First-principles data

Crystal & Space group & Case & Functional & Remark & Result \\
\hline
Bi$_2$Se$_2$IBr & Pm & +2.4% uniaxial strain along [001] & HSE06+D3 & - & lowest q = 0 optical phonon frequency ν$_{opt}$ (minus sign if imaginary) 37.51 cm-1 \\
Ag$_4$CaSrS$_4$ & C2/m & - & SCAN & doubtful: it includes the strain energy of another functional's geometry & formation energy -1.03 eV atom⁻¹ \\
LuLi$_3$As$_2$ & C2/m & - & PBEsol & - & volume 16.4 Å³/atom \\
Ti2W3 & R-3m & - & MACE-MPA-0 (machine-learned potential) & without LO-TO splitting & ω$_{max}$(Γ) 271 cm-1 \\
CsRb5Cl2Br4 & C2/m & - & PBEsol & - & static relative permittivity 5.6 \\
WV$_4$Ti & F-43m & -2% biaxial strain in the (001) plane & HSE06 & - & computed VBM–CBM gap 0.00 eV \\
ordered ZnSe$_{0.125}$Te$_{0.875}$ & P3m1 & -2% biaxial strain in the (10-10) plane & PBEsol & - & E$_{strained}$ − E$_{unstrained}$ 6.680 meV per atom; ⟨σ$_∥$⟩ (tension positive) -1.995 GPa \\
AlCu$_2$Pd & F-43m & - & rSCAN & - & near-Fermi-level density of states (DOS, window half-width ≈ 0.2 eV) 0.306 states/eV per atom; Fermi-surface average of v$_F$ 11.09 10⁵ m/s \\
Al2Ir & C2/m & on the lattice of Al2Cu & r²SCAN+SOC & - & computed VBM–CBM gap 0.00 eV \\
ZnSiSb2 & I-42d & - & PBEsol & - & formation energy 0.05 eV atom⁻¹ \\
AgCu$_4$Sr & F-43m & - & revTPSS & - & near-Fermi-level density of states (DOS, window half-width ≈ 0.2 eV) 0.591 states/eV per atom \\
Ga$_2$InSc$_3$N$_6$ & Pmmm & - & PET-MAD-S 1.6 (machine-learned potential) & - & volume 11.0 Å³/atom \\